Computed values

Compound & Space group & Case & Functional & Remark & Result \\
\hline
diamond cubic Si & Fd-3m & C on Si's site next to interstitial N, charge -1 & r²SCAN & such values missed their lab check; one k-point can split like atoms by about 0.3 eV; the frozen core may make Si's shifts 10 to 20% too large & initial-state Si 2p binding-energy shift from the perfect crystal (mean over 2 atoms 3.8 Å from the defect's centre) -0.61 eV; initial-state Si 2p binding-energy shift from the perfect crystal (one atom 4.4 Å from the defect's centre) -0.23 eV; initial-state Si 2p binding-energy shift from the perfect crystal (one atom 4.9 Å from the defect's centre) -0.47 eV; initial-state Si 2p binding-energy shift from the perfect crystal (one atom 5.0 Å from the defect's centre) -0.28 eV \\
4H-SiC & P63mc & B on C's site next to N on C's site, 4H polytype, charge 0, on the C site with 4 Si at 1.89 Å and the C site with 4 Si at 1.88 to 1.90 Å & r²SCAN & such values missed their lab check; the frozen core may make Si's shifts 10 to 20% too large & initial-state Si 2p binding-energy shift from the perfect crystal (one atom 1.1 Å from the defect's centre) -0.09 eV; initial-state Si 2p binding-energy shift from the perfect crystal (one atom 2.1 Å from the defect's centre) 0.69 eV; initial-state Si 2p binding-energy shift from the perfect crystal (mean over 2 atoms 2.5 Å from the defect's centre) -0.72 eV; initial-state Si 2p binding-energy shift from the perfect crystal (mean over 2 atoms 3.0 Å from the defect's centre) 0.69 eV; initial-state Si 2p binding-energy shift from the perfect crystal (one atom 3.3 Å from the defect's centre) -0.66 eV \\